Simulation summary

Q: What does optB88-vdW//r2SCAN+rVV10 give for butylphosphonic acid adsorbed on clean Mo(110) (surface cell area 1.12 nm²) (remark: not checked against measurements)?
A: The molecular E_ads, negative for exothermic adsorption is -1.84 eV.

Task: estimate the optB88-vdW//r2SCAN+rVV10 result for WCl5 adsorbed on a full inhibitor layer of aniline (bound by aniline + OH* → C6H6N* + H2O; 4.5 per nm²), less one molecule per cell, on amorphous Al2O3 surface with an OH density of 7.2 nm⁻² (surface cell area 1.11 nm²) (remark: not checked against measurements; one patch of a glass that a learned potential made; the slab has a lower form).
Answer: molecular E_ads, negative for exothermic adsorption -0.81 eV

Task: estimate the optB88-vdW//r2SCAN+rVV10 result for HfCl4 adsorbed on a full inhibitor layer of HCOOH (bound by HCOOH → CHO2* + ½ H2; 7.4 per nm²), less one molecule per cell, on clean W(110) (surface cell area 1.48 nm²) (remark: not checked against measurements).
Answer: molecular E_ads, negative for exothermic adsorption -1.75 eV

Q: What does HSE06-D3(BJ)//r2SCAN+rVV10 give for MoO2Cl2 adsorbed on a full inhibitor layer of (dimethylamino)trimethylsilane (bound by SiMe3(NMe2) + H* → SiC3H9* + C2H7N; 2.5 per nm²), less one molecule per cell, on (101) surface of α-cristobalite SiO2 with 4.9 single Si-OH groups per nm² (surface cell area 1.63 nm²) (remark: not checked against measurements)?
A: The molecular E_ads, negative for exothermic adsorption is -0.84 eV.

Task: estimate the r2SCAN+rVV10 result for trimethylaluminium adsorbed on a full inhibitor layer of bis(dimethylamino)dimethylsilane (bound by SiMe2(NMe2)2 → SiC6H17N2* + ½ H2; 1.9 per nm²) on clean Ru(0001) (surface cell area 1.57 nm²) (remark: not checked against measurements).
Answer: molecular E_ads, negative for exothermic adsorption -1.13 eV

Task: estimate the optB88-vdW//r2SCAN+rVV10 result for MoOF4 adsorbed on TiN(111) with a full monolayer of O at the next-layer N lattice sites and 1/3 ML H bonded to O (surface cell area 0.93 nm²) (remark: not checked against measurements; crowded by its periodic images; the adsorbed molecule is an ion).
Answer: molecular E_ads, negative for exothermic adsorption -1.57 eV

Q: What does r2SCAN+rVV10 give for GeCl4 adsorbed on a-Si3N4 with 4.3 NH2/nm² and 4.3 NH/nm² (surface cell area 1.16 nm²) (remark: not checked against measurements; includes a surface proton's move; one patch of a glass that a learned potential made; the slab has a lower form)?
A: The molecular E_ads, negative for exothermic adsorption is -1.12 eV.

Task: estimate the RPBE//r2SCAN+rVV10 result for hexamethyldisilazane adsorbed on clean Cu(111) (surface cell area 0.88 nm²) (remark: not checked against measurements; crowded by its periodic images).
Answer: molecular E_ads, negative for exothermic adsorption 0.57 eV

Q: What does rev-vdW-DF2//r2SCAN+rVV10 give for 1,2,4-triazole adsorbed on amorphous HfO2 surface with an OH density of 6.7 nm⁻² (surface cell area 1.19 nm²) (remark: not checked against measurements; one patch of a glass that a learned potential made)?
A: The molecular E_ads, negative for exothermic adsorption is -1.31 eV.